Simulation summary

Calculations on the Si(N)–O(i) pair in β-silicon nitride (charge 0, spin 1/2, on the N site with 3 Si at a mean 1.74 Å, about C1 symmetry, nucleus: Si with 4 N at 1.71 to 1.74 Å, 3.44 Å from the atom with the most spin) with PBEsol on HSE06 geometries (remark: this charge is never the stable one; the isotropic part lacks core polarization) yield an isotropic hyperfine constant a(²⁹Si) of -6.42 MHz and an A_dip(²⁹Si) (A∥ = A_iso + 2A_dip) of -0.41 MHz.

With r²SCAN on HSE06 geometries, we obtain for Ta(i) in 4H-silicon carbide (space group P63mc) (4H polytype, charge 0, spin 1/2, about C3v symmetry, nucleus: Si with 4 C at 1.86 to 1.88 Å, 4.98 Å from the atom with the most spin, mean of 3 alike) (remark: the isotropic part lacks core polarization) an isotropic hyperfine constant a(²⁹Si) of -10.7 MHz and an A_dip(²⁹Si) (A∥ = A_iso + 2A_dip) of -0.48 MHz.